With DFT (r2SCAN), we obtain for SnInAu₁₄ (space group P4/mmm) a lightness (L*) of 85, a CIELAB red-green coordinate a* of 4, a b* of 11 and a colour coordinate C* (CIELAB) of 12.
With DFT (r2SCAN), we obtain for Pd₈BBi₂ (space group C2/m) a lightness (L*) of 78, a CIELAB red-green coordinate a* of 2, a b* of 3 and a colour coordinate C* (CIELAB) of 4.